[DFT (r2SCAN)] GaP:Be (F-43m, [Be] = 1.5×10²¹ cm⁻³, 6.25% of the Ga sublattice), periodic array of neutral dopants, at the undoped r2SCAN lattice, no spin-orbit coupling (remark: not checked against measurements): valence band maximum relative to the Fermi level in the undoped crystal with the same hole density and a uniform neutralising background = 0.333 eV
[r2SCAN ΔSCF on r2SCAN+rVV10 geometries] hydroxylated anatase TiO2(001) surface (4.7 terminal OH/nm²), Hf atom (bonded to 3 N and 5 C) of intact adsorbed HfCp(NMe2)3, coverage 0.78 per nm² (remark: not checked against measurements; the real surface's full reconstruction is left out; at best metastable, as a reacted form is lower; less sure for a transition metal in a compound): Hf 4f7/2 BE shift vs. Hf bound to 3 N and 5 C in CpHf(NMe2)3 vapor = 0.71 eV, initial-state part of the Hf 4f7/2 shift (relative to Hf bonded to 3 N and 5 C in gaseous HfCp(NMe2)3) = 1.66 eV, final-state (screening) part of the Hf 4f7/2 shift (relative to Hf bonded to 3 N and 5 C in gaseous HfCp(NMe2)3) = -0.95 eV
[HSE06 on r2SCAN geometries] InGaZnO4 (amorphous), O atom (bonded to 1 In, 2 Ga and 1 Zn; 3.36 Å from the defect) at an O vacancy with one H 2.3 Å away (charge +1; as H on metal; the missing O was bonded to 1 In, 1 Ga and 2 Zn; the metals nearest to the vacant site are Ga at 2.0 Å, Zn at 2.2 Å, Zn at 2.4 Å, In at 3.0 Å and Ga at 3.1 Å) (remark: such values missed their lab check; a learned potential made the glass; the sign means little, as η is near 1): ¹⁷O NMR quadrupolar coupling parameter C_Q = 2.06 MHz
[G0W0@ωB97X-D3(BJ)//ωB97X-D3(BJ)] gaseous Nb(NEt2)3, name: tris(diethylamido)niobium (remark: not checked against measurements): binding energy of occupied level 13 counted down from the HOMO, degenerate levels counted once = 12.8 eV, binding energy of occupied level 14 counted down from the HOMO, degenerate levels counted once = 13.0 eV, binding energy of occupied level 15 counted down from the HOMO, degenerate levels counted once = 13.3 eV, binding energy of occupied level 16 counted down from the HOMO, degenerate levels counted once = 13.7 eV, binding energy of occupied level 17 counted down from the HOMO, degenerate levels counted once = 14.1 eV, binding energy of occupied level 18 counted down from the HOMO, degenerate levels counted once = 14.8 eV
[r2SCAN ΔSCF on r2SCAN+rVV10 geometries] Si(100)-(2×1), with one F on each dimer atom, C atom (in C5H2F6O2; bonded to H and 2 C) of reacted hexafluoroacetylacetone (enol) (inserted into a surface Si-Si bond), coverage 0.85 per nm² (remark: not checked against measurements; other products may be lower): C 1s BE shift from C bonded to H and 2 C in Hhfac vapor = -1.42 eV, initial-state part of the C 1s shift (relative to C bonded to H and 2 C in gaseous Hhfac) = 0.22 eV, final-state (screening) part of the C 1s shift (relative to C bonded to H and 2 C in gaseous Hhfac) = -1.64 eV
[r2SCAN+rVV10] Ir(111) (clean), loss peak (mostly the umbrella of CH3 bonded to Si) in the infrared difference spectrum (after less before, reacting groups only, field normal to the surface, 20 cm-1 line width) of the step Cl* + SiMe3* → SiMe3Cl (earlier: SiMe3Cl dissociates at its bond to Cl), 1.0 nm² cell (remark: not checked against measurements; the product may have lower forms): loss of infrared intensity per cell, expressed as that of a single line of equal height = 3.8 km/mol
[optB88-vdW//rev-vdW-DF2] H2* on Ru(0001) bearing 3.1 pre-adsorbed N,N′-dimethylacetamidinate (Me-amd) ligands per nm², 1.59 nm² cell, Me-amd: N,N'-dimethylacetamidinate (remark: the same calculation in rev-vdW-DF2 missed its lab check on clean surfaces; an adsorbed state may be short-lived; it may split as it lands; the clean surface's cell may differ in width): coverage-induced change in adsorption energy from the clean surface (positive if weaker) = 0.20 eV
[hybrid DFT (HSE06)] rutile SnO2 (P42/mnm, tetragonal), point defect Co_Sn, charge +1, spin 1, about C2v symmetry, nucleus: Sn with 6 O at 2.06 to 2.09 Å, 3.15 Å from the atom with the most spin, mean of 2 alike (remark: the ground state is unsure; the isotropic part lacks core polarization): ¹¹⁹Sn isotropic hyperfine parameter = 19.0 MHz, A_dip(¹¹⁹Sn) (A∥ = A_iso + 2A_dip) = -0.40 MHz
[LAK on r2SCAN geometries] a-InGaZnO (In:Ga:Zn = 2:1:3), Zn atom (bonded to 4 O at 1.95 to 2.05 Å), defect-free, quenched sample 3 (remark: such values missed their lab check; a learned potential made the glass): ⁶⁷Zn quadrupolar coupling constant C_Q = -17.7 MHz
[binary-encounter-Bethe (BEB) theory on G0W0 levels//ωB97X-D3(BJ)] gaseous Ru(PhEt)(chd), name: (1,3-cyclohexadiene)(ethylbenzene)ruthenium (remark: not checked against measurements): 50 eV total electron ionisation (EI) cross-section = 43.5 Å², 70 eV total electron ionisation (EI) cross-section = 45.2 Å², 100 eV total electron ionisation (EI) cross-section = 43.5 Å², 200 eV total electron ionisation (EI) cross-section = 34.1 Å², 500 eV total electron ionisation (EI) cross-section = 19.8 Å², 1000 eV total electron ionisation (EI) cross-section = 12.0 Å²
[DD-PBE0 on HSE06 geometries] wurtzite ZnO (P63mc), Ag on Zn's site next to In on Zn's site, charge +1, spin 1/2, about C1 symmetry, nucleus: Ag with 4 O at 2.06 to 2.38 Å, part of the defect and with the most spin: integrated spin magnetization in the atom's Voronoi volume = 0.441 electrons
[r2SCAN-D4//ωB97X-D3(BJ)] the gas-phase dissociative ionization e⁻ + La(NH2)(NMe2)2 → La(NMe2)2 + NH2⁺ + 2 e⁻ (remark: not checked against measurements): thermochemical reaction threshold ΔE(0 K) = 14.85 eV
[DFT (r2SCAN)] Hf (P63/mmc, hexagonal), Cr solute (remark: this method missed its lab check): activation energy for interstitial diffusion at equilibrium, referenced to the most stable site = 2.30 eV
[r2SCAN on r2SCAN+rVV10 geometries] pristine am-HfO2 surface, surface O atom (bonded to H and 2 Hf; donating an H bond to O; 0.2 Å above the adsorbate-free surface's top heavy atom) beside reacted acetylacetone (enol) (split into C5H7O2 (on Hf) and H (on O)), coverage 0.84 per nm² (remark: one small patch, and a learned potential made the glass; other products may be lower): O Bader charge (ground state) = -1.34 e, atoms-in-molecules (AIM) charge on O with the core vacancy present and its charge counted = -0.81 e
[transition-state theory on rev-vdW-DF2//r2SCAN+rVV10] OH-terminated α-cristobalite SiO2(101) with 4.9 OH nm⁻² as single silanols, reaction O-H* + BEt3 → O-BEt2* + C2H6 (first ligand exchange), 1.63 nm² cell (remark: r2SCAN+rVV10 missed its lab check on barriers): base-10 logarithm of the forward reaction rate constant (s⁻¹) from the adsorbed complex at 100 °C = 0.9, base-10 logarithm of the forward reaction rate constant (s⁻¹) from the adsorbed complex at 200 °C = 3.2, base-10 logarithm of the forward reaction rate constant (s⁻¹) from the adsorbed complex at 300 °C = 4.7, base-10 logarithm of the forward reaction rate constant (s⁻¹) from the adsorbed complex at 400 °C = 5.8
[HSE06 on r2SCAN+rVV10 geometries] Sc-doped tetragonal (P42/nmc) HfO2 with Sc on 12.5% of cation sites and compensating vacancies on 3.12% of O sites, clamped to the polar phase's (001) plane at 0% biaxial strain, in its own lowest orientation, one quasi-random Hf28Sc4O62 cell (remark: not checked against measurements; the tetragonal cell is distorted, and is tetragonal only on average): calculated energy gap (counting any defect levels) = 5.93 eV
[r2SCAN+rVV10] freestanding (001)-oriented film of θ-phase Al2O3 (C2/m, 5 cation layers thick), indexed on a 11.8 × 2.9 × 5.6 Å cell, bare (remark: not checked against measurements; the k-mesh can miss a band edge): surface ionization potential on the side where the vacuum level lies higher = 8.61 eV, electron affinity referenced to the higher of the slab's two vacuum levels = 4.96 eV, calculated energy gap (counting any surface states) = 3.66 eV
[binary-encounter-Bethe (BEB) theory on G0W0 levels//ωB97X-D3(BJ)] gaseous MoOBr2, name: dibromooxomolybdenum (remark: not checked against measurements): peak electron-impact total ionization cross section (TICS) = 14.5 Å², position of the maximum in the electron ionisation cross-section = 68 eV
[hybrid DFT (HSE06)] monoclinic ZrO2 (P21/c, monoclinic), point defect Se_O, charge -1, spin 1/2, on the O site with 3 Zr at a mean 2.09 Å, about C1 symmetry, nucleus: Se with 4 Zr at 2.48 to 2.96 Å and 3 O at 2.68 to 2.79 Å, part of the defect, 2.49 Å from the atom with the most spin (remark: the isotropic part lacks core polarization; in a test radical the isotropic part was over 25% off the all-electron value): principal ⁷⁷Se hyperfine coupling constant (smallest in magnitude) = -20.5 MHz, principal Se-77 HFCC of intermediate magnitude = -21.8 MHz, principal ⁷⁷Se hyperfine coupling constant (largest in magnitude) = -26.0 MHz
[r2SCAN+rVV10] 1L Al2Se2Te (α-In2Se3 prototype, bottom→top Se-Al-Te-Al-Se), uniform polarization reversal at fixed lattice, starting with the fourfold metal below and sixfold above, s is the path length over all atoms (remark: not checked against measurements): electrostatic potential difference at s = 0.3 Å (top vacuum minus bottom vacuum) = -1.70 V, electrostatic potential difference at s = 0.61 Å (top vacuum minus bottom vacuum) = -1.62 V, electrostatic potential difference at s = 0.93 Å (top vacuum minus bottom vacuum) = -1.46 V, electrostatic potential difference at s = 1.25 Å (top vacuum minus bottom vacuum) = -1.27 V, electrostatic potential difference at s = 1.51 Å (top vacuum minus bottom vacuum) = -1.06 V, electrostatic potential difference at s = 1.91 Å (top vacuum minus bottom vacuum) = -0.64 V
[r2SCAN+rVV10] uncovered GaAs (110) crystal face, etch step *GaCl2 + HCl(g) → *GaCl2-Cl + H (on 1 As), where Cl is shared with Ga (HCl splitting its H-Cl bond; once the site has reacted with 2 HCl), 1.35 nm² cell: ΔE_ZPE of adsorption into the pre-reaction state = 0.04 eV, zero-point energy correction to the reaction energy relative to the separated reactants = 0.04 eV
[ωB97M-V/SMD//B3LYP-D4] the second transition state in the aqueous cleavage of the Sn-O bond of Sn(OH)3-OGa(OH)2(H2O) (a cluster model of an oxide of In, Ga, Zn or Sn, such as IGZO or ITO) by H2O2 (keeping its O-O bond), 3 further explicit waters, etchant at 1 mol/L, a path on which the metal first binds the new group; at this point: H transfer: Wiberg bond index of the Sn–O bond to the leaving group = 0.36, IAO atomic charge at the Sn centre = 1.93 e, IAO partial charge of the leaving oxygen atom = -0.84 e
[r2SCAN ΔSCF] amorphous oxide of In and Ga in the atomic ratio 1:5, O atom (neighbours Ga at 1.87 Å (which has 3 O), Ga at 1.89 Å (5 O), In at 2.03 Å (5 O); 2.7 Å from the defect) at an O vacancy holding two H (charge 0; as two H on metals; the missing O was bonded to 3 Ga; nearest metals Ga at 1.9 Å, Ga at 1.9 Å, Ga at 2.1 Å, Ga at 3.1 Å and Ga at 3.6 Å) (remark: not checked against measurements; a learned potential made the glass): ΔEB(O 1s) with respect to the pristine-film O average = -0.41 eV
[G0W0@ωB97X-D3(BJ)//ωB97X-D3(BJ)] gaseous MnI(CO), name: carbonyliodomanganese (remark: not checked against measurements): binding energy of occupied level 13 counted down from the HOMO, degenerate levels counted once = 15.9 eV, binding energy of occupied level 14 counted down from the HOMO, degenerate levels counted once = 16.0 eV, binding energy of occupied level 15 counted down from the HOMO, degenerate levels counted once = 16.3 eV, binding energy of occupied level 16 counted down from the HOMO, degenerate levels counted once = 19.4 eV, binding energy of occupied level 17 counted down from the HOMO, degenerate levels counted once = 20.2 eV, binding energy of occupied level 18 counted down from the HOMO, degenerate levels counted once = 35.0 eV
[PBEsol on r2SCAN geometries] IrSi (Pnma), Ge on Si's site, rich limits set by the pure elements or spontaneous vacancies, ignoring other compounds (remark: not checked against measurements): Ge impurity formation energy in the Ir-rich limit, referenced to bulk Ge = -0.66 eV, Ge impurity formation energy in the Si-rich limit, referenced to bulk Ge = 0.80 eV
[DFT (r2SCAN)] a-InGaZnO (In:Ga:Zn = 2:3:1), O atom (bonded to 2 In and 1 Ga; 2.96 Å from the defect) at an O vacancy with one H 2.5 Å away (charge -1; as H on metal; the missing O was bonded to 2 In, 1 Ga and 1 Zn; the metals nearest to the vacant site are In at 1.6 Å, Ga at 1.7 Å, Zn at 2.3 Å, In at 2.6 Å and In at 3.5 Å) (remark: not checked against measurements; a learned potential made the glass; metals trap two of the electrons, and in HSE06 such forms are almost never as stable as charge +1; without the cell's charged background, about 0.2 eV higher per unit of positive charge; with the core hole its sign may differ): initial-state oxygen 1s core-electron binding energy minus its mean value in the film without defects = -0.16 eV, initial-state O 1s core-level binding energy shift relative to the same atom in the defect-free structure = -0.10 eV
[DFT (r2SCAN)] amorphous oxide of In and Ga in the atomic ratio 3:1, H atom (of a hydroxyl; nearest O at 1.002 and 1.71 Å; its O has Ga at 2.04 Å (which has 5 O), In at 2.17 Å (5 O), In at 2.49 Å (5 O)) at an O vacancy holding two H (charge +2; as one H on metal and a hydroxyl; the missing O was bonded to 3 In and 1 Ga; nearest metals Ga at 2.0 Å, In at 2.1 Å, In at 2.2 Å, In at 2.4 Å and In at 3.6 Å) (remark: such values missed their lab check, which had only other elements; a learned potential made the glass): C_Q(²H) = 0.191 MHz, quadrupolar asymmetry parameter ηQ = 0.05
[RPBE//rev-vdW-DF2] splitting of surface-bound Si2H6 into surface-bound SiH3SiH2 and H on the Co/Si-terminated (100) face of CoSi already carrying 8.5 adsorbed chlorine atoms per square nanometer, 1.17 nm² cell (remark: the layer rearranges into a higher form than its reference, and a lower one may exist; it binds differently on the clean surface): TS energy shift, covered minus clean surface, gas-referenced = 3.47 eV
[PBEsol on HSE06 geometries] ZrSiO4 (I41/amd), vacancy of O next to interstitial H, charge 0, spin 1/2, about Cs symmetry, nucleus: H with 1 Si at 1.47 Å and 1 Zr at 2.36 Å, part of the defect, 2.81 Å from the atom with the most spin (remark: this charge is never the stable one): A_iso(¹H) = -2.22 MHz, T(¹H) (A∥ = A_iso + 2T) = 10.4 MHz, integrated spin magnetization in the atom's Voronoi volume = 0.140 electrons
[optB88-vdW//rev-vdW-DF2] reaction Ru(dmbd)(CO)* → Ru(CO)* + dmbd* on Al/Ru-terminated RuAl(110), dmbd: 2,3-dimethylbutadiene (remark: the same calculation in rev-vdW-DF2 missed its lab check; close to its periodic image, so may depend on the cell's size): activation energy (Ea) relative to the adsorbed reactant state = 0.92 eV
[DD-PBE0 on HSE06 geometries] C (Fd-3m), Al on C's site next to Al on C's site, charge +1, spin 1/2, about Cs symmetry, nucleus: C with 3 C at 1.50 to 1.51 Å and 1 Al at 1.94 Å, with the most spin: carbon-13 contact hyperfine coupling = 60.9 MHz, anisotropic ¹³C HFC A_aniso (A∥ = A_iso + 2A_aniso) = 38.4 MHz, integrated spin magnetization in the atom's Voronoi volume = 0.321 electrons
[r2SCAN + T-matrix] wurtzite InN (P63mc, hexagonal), point defect Ti_In, charge +1 (remark: not checked against measurements; the defect's scattering is probably a little low; a charged defect's resonance can depend on the cell's size): first (lowest) phonon-scattering resonance frequency, from phase shifts, whether sharp or broad = 4.7 THz